Calculated properties

r2SCAN+rVV10 gives Hg3Cd8FeTe12 (P1) a compression modulus of 43 GPa.

r2SCAN gives the V_Ga^× defect in orthorhombic Ga2PtCa (Cmcm, #63) a vacancy-induced Δμ_tot of 0.00 μB.

r2SCAN predicts that monoclinic TaAlO4 (C2/m, #12) has a self-trapped hole level depth of 2.07 eV and a self-trapping energy of the hole polaron of 0.71 eV.

r2SCAN gives Be15MoO16 (I-42m) a magnetic moment of 0.00 μ_B/atom.

r2SCAN gives rhombohedral AlCuP2S6 (R3, #146) a ΔE_f of -0.54 eV atom⁻¹.

PBE0 gives monoclinic SnHfO4 (P2/c, #13) an ion-clamped dielectric constant of 3.99, a min ω_opt(Γ) of 119 1/cm and a wavenumber of the highest vibrational mode at the Brillouin zone center with TO–LO splitting of 770 1/cm.

HSE06 predicts that rhombohedral Sr6CdZrB6O18 (R-3, #148) has a calculated E_g (direct) of 5.99 eV.

r2SCAN+U gives triclinic WCrCa2O6 (P-1, #2) a magnetic moment of 0.00 μ_B/atom.